- As₃In₁₀N₂PSb₄ (Pm): r2SCAN meta-GGA (remark: doubtful: it includes the strain energy of another functional's geometry) excess enthalpy over a mechanical mixture of R3m In₅NP₂Sb₂ and R3m In₅NAs₂Sb₂ 0.125 meV atom⁻¹